Computed values

Experimentally, unstrained GaP (zincblende, F-43m) has a static permittivity of 11.1 (298 K). Calculations on zinc-blende GaP (F-43m) (-3% biaxial strain in the (001) plane, other dimensions held) with PBE yield a static dielectric constant ε$_0$ of 12.1.

With PBE, we obtain for ordered Mg$_{0.5}$Zn$_{0.5}$O (P3m1) (+2% biaxial strain parallel to (0001), zero out-of-plane strain) a static dielectric constant ε$_0$ of 8.6.